According to BEEF-vdW on rescaled rev-vdW-DF2 geometries, substitutional C at a site 1.4 Å below the Mo(100) surface (optimized geometry has C off its nominal site) (remark: the same calculation in rev-vdW-DF2 missed its lab check on pure metals; metastable, as a structure with a displaced host atom lies lower) has a substitutional defect formation energy (μ_C from gaseous CH4 minus 2 H2, μ_Mo from bulk solid Mo) of 2.22 eV and a segregation energy E_seg with respect to the same type of site at a depth of 4.6 Å (negative if this site is favoured) of -1.65 eV. At the BEEF-vdW on rescaled rev-vdW-DF2 geometries level, substitutional P at the Ni site 0.1 Å below the Ni/Si-terminated NiSi(010) surface (unit cell with b < a < c, P leaves the site during geometry optimization) (remark: the same calculation in rev-vdW-DF2 missed its lab check on pure metals; metastable, as a structure with a displaced host atom lies lower) shows a ΔE for host + PH3(g) → host with P replacing one Ni + 3/2 H2(g) + Ni(s, ferromagnetic) of 0.10 eV and a segregation energy E_seg with respect to the same type of site at a depth of 5.0 Å (negative if this site is favoured) of -2.61 eV. According to r²SCAN+rVV10 on rescaled rev-vdW-DF2 geometries, W in place of one Si atom in the top plane of the Si-terminated C49-TiSi2(021) surface (axes a < c < b) (remark: the same calculation in rev-vdW-DF2 missed its lab check on pure metals; the real surface would probably be partly covered by its own adatoms; metastable, as the impurity lies lower away from the site) has a substitution energy E_sub (W on the Si site, elemental solid reference states) of 2.82 eV and a segregation energy E_seg with respect to the same type of site at a depth of 5.4 Å (negative if this site is favoured) of 0.88 eV. According to r²SCAN+rVV10 on rescaled rev-vdW-DF2 geometries, Mo/Si-terminated tetragonal MoSi2(110) with one Si atom 4.5 Å below the surface replaced by P (remark: the same calculation in rev-vdW-DF2 missed its lab check on pure metals) has a substitution energy of P for Si (P referenced to gas-phase PH3 minus 3/2 H2, Si to solid Si) of 0.03 eV. At the r²SCAN+rVV10 on rescaled rev-vdW-DF2 geometries level, the (111) face of rhodium with one silicon atom incorporated substitutionally in its first atomic layer (remark: the same calculation in rev-vdW-DF2 missed its lab check on pure metals; the slab may have a lower magnetic state) shows a substitution energy E_sub (Si on the Rh site, elemental solid reference states) of -1.93 eV and a segregation energy E_seg with respect to the same type of site at a depth of 4.3 Å (negative if this site is favoured) of -0.69 eV. At the BEEF-vdW on rescaled rev-vdW-DF2 geometries level, the (10-11) face of ruthenium with one molybdenum atom incorporated substitutionally in its first atomic layer (remark: the same calculation in rev-vdW-DF2 missed its lab check on pure metals) shows a substitution energy E_sub (Mo on the Ru site, elemental solid reference states) of -0.09 eV and a segregation energy E_seg with respect to the same type of site at a depth of 4.4 Å (negative if this site is favoured) of 0.19 eV.